Simulation summary

We ran r2SCAN meta-GGA on Pt₂TiMg (space group P4/mmm) (remark: the magnetic order is undecided) and found that its highest magnetic moment on any atom is 0.57 μ_B, its μ_0M_s is 0.00 T, its magnitude of the spin polarization at the Fermi level is 0.00 % and its lowest energy among non-FM spin configurations, referenced to FM is -4 meV per magnetic atom.